substitutional Si on a Ti site at the C54 TiSi₂(001)/N-terminated wurtzite AlN(0001̄) coincidence interface (most stable site, one antisite atom per 0.79 nm², matched at 4:9 surface cells, rotated by 0.1°, AlN strained by 2.5% and 1.9%, with a the shortest axis and c the longest) was studied in r2SCAN meta-GGA (remark: an idealized interface, with no sites tried inside the AlN), where its shortest Si-N bond length at the antisite atom equals 1.86 angstrom, its nearest-neighbour Si-Si distance of the antisite atom equals 2.46 angstrom, its Si antisite Bader charge equals 0.42 e and its Voronoi cell volume of the Si antisite atom equals 14.0 Å^3.